First-principles data

Ru(0001) (clean surface), reaction HfCl4 → HfCl3* + Cl* at a full inhibitor layer of methanethiol (bound by MeSH → CH3S* + ½ H2; 6.3 per nm²), less one molecule per cell,, 1.57 nm² surface unit cell, gas-phase pressure of 10 Pa
functional: transition-state theory on rev-vdW-DF2//r2SCAN+rVV10
remark: not checked against measurements; an unconfirmed saddle; the inhibitors move aside, over an unknown barrier; with estimated vibrations
Arrhenius activation energy Ea with the adsorbed state as initial state, T = 250 °C: 0.27 eV
log10(k/s⁻¹) from the adsorbed state at 250 °C: 10.5
log10 of the reverse rate constant in s⁻¹ at 250 °C: 10.8
log10(forward TOF / s⁻¹) at 250 °C, without the back reaction: 4.1

a-Si3N4 with 4.3 NH2/nm² and 4.3 NH/nm², reaction Ru(tmm)(CO)3 → Ru(tmm)(CO)2* + CO (Ru(tmm)(CO)3 = tricarbonyl(trimethylenemethane)ruthenium) at a full inhibitor layer of dichlorodimethylsilane (bound by SiMe2Cl2 + H* → SiC2H6Cl* + HCl; 2.6 per nm²), less one molecule per cell,, 1.16 nm² surface unit cell, gas-phase pressure of 10 Pa
functional: transition-state theory on r2SCAN+rVV10
remark: not checked against measurements; an unconfirmed saddle; its edge-sharing tetrahedra may be unusually reactive; one patch of a glass that a learned potential made; the slab has a lower form; with estimated vibrations
Arrhenius activation energy Ea with the adsorbed state as initial state, T = 250 °C: 1.84 eV
log10 of the attempt frequency for reaction from the adsorbed state in s⁻¹ at 250 °C: 13.5
log10(k/s⁻¹) from the adsorbed state at 250 °C: -4.3
log10 of the reverse rate constant in s⁻¹ at 250 °C: 8.1
log10 of the reaction probability per surface collision at 250 °C: -17.2

amorphous HfO2 surface with an OH density of 6.7 nm⁻², reaction O-H* + SiMe2(tBu)(NMe2) → O-SiMe2(tBu)* + HNMe2 (SiMe2(tBu)(NMe2) = (tert-butyl)(dimethylamino)dimethylsilane), 1.19 nm² surface unit cell, gas-phase pressure of 10 Pa
functional: transition-state theory on optB88-vdW//r2SCAN+rVV10
remark: r2SCAN+rVV10 missed its lab check on sticking probabilities; one patch of a glass that a learned potential made
Arrhenius activation energy Ea with the adsorbed state as initial state, T = 250 °C: 1.36 eV
log10(k/s⁻¹) from the adsorbed state at 250 °C: -2.0
log10 of the reverse rate constant in s⁻¹ at 250 °C: -4.7
log10 of the reaction probability per surface collision at 250 °C: -10.2

amorphous Al2O3 with 7.2 OH per nm², reaction [C5H7O2]* + HfCl4 → Cl* + [C5H7O2]HfCl3* at a full inhibitor layer of acetylacetone (enol) (bound by Hacac + OH* → C5H7O2* + H2O; 3.6 per nm²), 1.11 nm² cell, gas at 10 Pa
functional: transition-state theory on rev-vdW-DF2//r2SCAN+rVV10
remark: not checked against measurements; an unconfirmed saddle; one patch of a glass that a learned potential made; the slab has a lower form; with estimated vibrations
Arrhenius activation energy Ea with the adsorbed state as initial state, T = 250 °C: 1.39 eV
log10(k/s⁻¹) from the adsorbed state at 250 °C: -0.3
log10 of the reaction probability per surface collision at 250 °C: -4.4

amorphous SiO2 surface with an OH density of 4.1 nm⁻², reaction C2H2N3* + H2 → triazole + H* at a full inhibitor layer of 1,2,4-triazole (bound by triazole + OH* → C2H2N3* + H2O; 3.4 per nm²), 1.45 nm² surface unit cell, gas-phase pressure of 10 Pa
functional: transition-state theory on r2SCAN+rVV10
remark: this method missed its lab check on layers' densities and losses; one patch of a glass that a learned potential made; the slab has a lower form
Arrhenius activation energy Ea with the adsorbed state as initial state, T = 250 °C: 1.33 eV
log10 of the attempt frequency for reaction from the adsorbed state in s⁻¹ at 250 °C: 10.6
log10(k/s⁻¹) from the adsorbed state at 250 °C: -2.3
log10 of the reverse rate constant in s⁻¹ at 250 °C: 1.1
−kB d ln k_des/d(1/T) of the gaseous product at 250 °C: 0.58 eV
log10 of the prefactor of desorption of the gaseous product in s⁻¹ at 250 °C: 16.3

TiN (100), bare, reaction RuCp2 → C10H9Ru* + H* (by C-H scission, with the H going to the surface's N; RuCp2 = bis(cyclopentadienyl)ruthenium) at a full inhibitor layer of ethanol (bound by EtOH → C2H5O* + ½ H2; 6.7 per nm²), less one molecule per cell,, 1.78 nm² surface unit cell, gas-phase pressure of 10 Pa
functional: transition-state theory on rev-vdW-DF2//r2SCAN+rVV10
remark: not checked against measurements; a lower path may exist; its electronic state is in doubt; with estimated vibrations
Arrhenius activation energy Ea with the adsorbed state as initial state, T = 250 °C: 2.38 eV
log10(k/s⁻¹) from the adsorbed state at 250 °C: -10.2
log10(forward TOF / s⁻¹) at 250 °C, without the back reaction: -17.5

bare W(110), reaction [C6H13S]* + HfCl4 → Cl* + [C6H13S]HfCl3 at a full inhibitor layer of hexanethiol (bound by HexSH → C6H13S* + ½ H2; 6.1 per nm²), 1.48 nm² cell, gas at 10 Pa
functional: transition-state theory on rev-vdW-DF2//r2SCAN+rVV10
remark: not checked against measurements; a higher saddle may lie on the way; an unconfirmed saddle; with estimated vibrations
Arrhenius activation energy Ea with the adsorbed state as initial state, T = 250 °C: 2.49 eV
log10(k/s⁻¹) from the adsorbed state at 250 °C: -12.2
log10 of the reaction probability per surface collision at 250 °C: -27.9